r2SCAN predicts that O23Rb6Si10 (Amm2, #38) has an enthalpy of formation of -2.82 eV per atom.
r2SCAN+rVV10 gives KLaPo2 (R-3m, #166) an enthalpy of formation of -1.48 eV per atom.
r2SCAN gives CoNi2W (I-4m2, #119) an enthalpy of formation of 0.01 eV per atom.
r2SCAN+rVV10 gives BiInPo (Pnma, #62) an enthalpy of formation of -0.20 eV per atom.
r2SCAN gives Sr2ZnMoN4 (Pmmn) an enthalpy of formation of -0.85 eV per atom.
r2SCAN gives NaClF6 (C2/m) an enthalpy of formation of -1.19 eV per atom.
r2SCAN+rVV10 gives Se3Tl (Aea2, #41) an enthalpy of formation of -0.11 eV per atom.
r2SCAN predicts that Mn8Co2C (Pmmm) has an enthalpy of formation of 0.00 eV per atom.
r2SCAN predicts that Ni2Pd9Pt (P4/mmm, #123) has an enthalpy of formation of 0.00 eV per atom.
r2SCAN predicts that GeRu2Sc3 (P4/mmm, #123) has an enthalpy of formation of -0.70 eV per atom.
r2SCAN predicts that LaPd2 (Cmcm, #63) has an enthalpy of formation of -0.84 eV per atom.
r2SCAN gives Ca3Pd2Pt (Cmmm) an enthalpy of formation of -0.76 eV per atom.
r2SCAN gives Cr2AsN (Pmmn) an enthalpy of formation of -0.45 eV per atom.
r2SCAN+rVV10 gives Bi2Ca3 (R-3c, #167) an enthalpy of formation of -0.95 eV per atom. When Bi2Ca3 (phase not stated) is measured, the formation enthalpy is -126 kcal/mol (298 K).
r2SCAN+rVV10 predicts that Cl6CsKRh (P312, #149) has an enthalpy of formation of -1.41 eV per atom.
r2SCAN+U+rVV10 predicts that C14H30CoN2O16 (P-1, #2) has an enthalpy of formation of -0.73 eV per atom.
r2SCAN predicts that Cs2IrO6Sr2 (C2/m, #12) has an enthalpy of formation of -1.87 eV per atom.
r2SCAN+rVV10 predicts that La2O18Te6W (P3c1, #158) has an enthalpy of formation of -1.88 eV per atom.
r2SCAN+rVV10 predicts that C14H14Zr (Cc, #9) has an enthalpy of formation of -0.02 eV per atom.
r2SCAN predicts that CuNiSc2 (Fm-3m, #225) has an enthalpy of formation of -0.36 eV per atom.
r2SCAN gives GaLa3NiS7 (P6_3, #173) an enthalpy of formation of -1.86 eV per atom.
r2SCAN predicts that Ca5FO12V3 (P6_3/m, #176) has an enthalpy of formation of -3.21 eV per atom.
r2SCAN+rVV10 gives Ba3Bi2Ge2 (Immm, #71) an enthalpy of formation of -0.77 eV per atom.
r2SCAN predicts that SrZnIn3 (I4mm) has an enthalpy of formation of -0.42 eV per atom.
r2SCAN+rVV10 gives BrSeTe (Cmcm, #63) an enthalpy of formation of -0.12 eV per atom.
r2SCAN predicts that Hf3Sn2S8 (C2/m) has an enthalpy of formation of -1.35 eV per atom.
r2SCAN predicts that ScHf4Fe5 (P4/mmm) has an enthalpy of formation of -0.08 eV per atom.
r2SCAN predicts that Sr9In3N2 (P-3m1) has an enthalpy of formation of -0.58 eV per atom.
r2SCAN+U gives Co3NiO8 (C2/m, #12) an enthalpy of formation of -0.76 eV per atom.
r2SCAN gives NbS4Sn2Ta (P-6m2, #187) an enthalpy of formation of -0.96 eV per atom.
r2SCAN predicts that Na6ZnO4 (P63mc) has an enthalpy of formation of -1.46 eV per atom.
r2SCAN+rVV10 predicts that Cl8FPu2 (P-1, #2) has an enthalpy of formation of -2.07 eV per atom.